Q: What does r2SCAN+rVV10 give for an Al atom (bonded to 4 Cl) of intact adsorbed Al2Cl6 on hydroxylated α-Al2O3(0001), with 15.3 bridging OH per nm² (coverage 0.73 per nm²) (remark: partly dissociated, with a bond stretched by over 18%)?
A: The min. Al-Cl bond distance is 2.09 Å, the longest Al–Cl bond length is 2.25 Å and the z coordinate relative to the highest non-hydrogen atom of the slab without adsorbate is 3.7 Å.

Task: estimate the r2SCAN+rVV10 result for an Al atom (in AlCl2; bonded to 2 Cl, and to 2 O of the surface) of reacted AlCl3 (split into AlCl2 (on Ga and O) and Cl (on Ga)) on bare (010)-oriented β-Ga$_{2}$O$_{3}$ surface (coverage 0.73 per nm²) (remark: the surface is metastable, as it has a lower form; other products may be lower).
Answer: min. Al-Cl bond distance 2.07 Å, longest Al–Cl bond length 2.20 Å, closest Al–O contact distance to the surface 1.75 Å, d$_{max}$(Al–O) to the surface 1.80 Å and z coordinate relative to the highest non-hydrogen atom of the slab without adsorbate 1.3 Å